With r²SCAN with HSE06's shift, we obtain for a-Si–Al–B–O–N (22.6 at.% Si, 9.3 at.% Al, 8.5 at.% B, 35.8 at.% O and 23.9 at.% N) (remark: a learned potential made the glass) a calculated Tauc gap energy ET of 5.28 eV and an index of refraction (n) for 633 nm light of 1.751. With r²SCAN with HSE06's shift, we obtain for a-Zn–Si–W–Mg–O (19.2 at.% Zn, 7.7 at.% Si, 7.7 at.% W, 3.8 at.% Mg and 61.5 at.% O) (remark: a learned potential made the glass) a calculated Tauc gap energy ET of 4.28 eV and an index of refraction (n) for 633 nm light of 1.859. Calculations on amorphous Si94Zr6 oxynitride with 90% N with r²SCAN with HSE06's shift (remark: a learned potential made the glass) yield a calculated Tauc gap energy ET of 3.77 eV and an index of refraction (n) for 633 nm light of 2.076. Calculations on a-GeSbTe (atomic ratio Ge:Sb:Te = 21:39:40) with r²SCAN with HSE06's shift (remark: a learned potential made the glass; this method failed a lab check: Tauc gap, between like materials) yield a calculated Tauc gap energy ET of 0.314 eV. Calculations on a-Si–Zn–P–O (21.7 at.% Si, 7.7 at.% Zn, 5.6 at.% P and 65 at.% O) with r²SCAN with HSE06's shift (remark: a learned potential made the glass) yield a calculated Tauc gap energy ET of 5.37 eV and an index of refraction (n) for 633 nm light of 1.519. With r²SCAN with HSE06's shift, we obtain for a-Ti–Al–O (18.5 at.% Ti, 17.8 at.% Al and 63.7 at.% O) (remark: a learned potential made the glass) a calculated Tauc gap energy ET of 4.14 eV and an index of refraction (n) for 633 nm light of 2.103. Calculations on amorphous La59Hf31Zr5Te5 oxide with r²SCAN with HSE06's shift (remark: a learned potential made the glass) yield a calculated Tauc gap energy ET of 4.89 eV and an index of refraction (n) for 633 nm light of 2.078. Calculations on a-AsSbTe (atomic ratio As:Sb:Te = 13:56:31) with r²SCAN with HSE06's shift (remark: a learned potential made the glass; this method failed a lab check: Tauc gap, between like materials) yield a calculated Tauc gap energy ET of 0.274 eV. Calculations on a-Si–Al–O–N (34.2 at.% Si, 3.4 at.% Al, 40.6 at.% O and 21.9 at.% N) with r²SCAN with HSE06's shift (remark: a learned potential made the glass) yield a calculated Tauc gap energy ET of 5.49 eV and an index of refraction (n) for 633 nm light of 1.711. Calculations on a-GeTeSe (atomic ratio Ge:Te:Se = 25:45:30) with r²SCAN with HSE06's shift (remark: a learned potential made the glass; this method failed a lab check: Tauc gap, between like materials) yield a calculated Tauc gap energy ET of 0.884 eV. Calculations on a-AsSbPTe (atomic ratio As:Sb:P:Te = 50:12:8:30) with r²SCAN with HSE06's shift (remark: a learned potential made the glass; this method failed a lab check: Tauc gap, between like materials) yield a calculated Tauc gap energy ET of 0.436 eV. With r²SCAN with HSE06's shift, we obtain for a-GeAsTeSe (atomic ratio Ge:As:Te:Se = 10:5:40:45) (remark: a learned potential made the glass; this method failed a lab check: Tauc gap, between like materials) a calculated Tauc gap energy ET of 0.988 eV.